First-principles data

DFT-HSE06 run on orthorhombic In2CrTeO8 [No. 65] (remark: doubtful) finished: calculated largest energy gap near the Fermi level = 2.067 eV
DFT-HSE06 run on CdGa13N4P10 [C2] finished: calculated largest energy gap near the Fermi level = 0.737 eV, calculated electronic gap between occupied and empty levels = 0.000 eV
GAM run on pyrochlore Sc2Mn2O7, Cr replacing Mn (Cr_Mn), 1 in 8 (remark: doubtful) finished: calculated largest energy gap near the Fermi level = 0.436 eV
DFT-r2SCAN run on trigonal Cs2ThI6 [No. 164], Cl replacing I (Cl_I), 1 in 18 finished: calculated largest energy gap near the Fermi level = 3.464 eV, calculated electronic gap between occupied and empty levels = 3.464 eV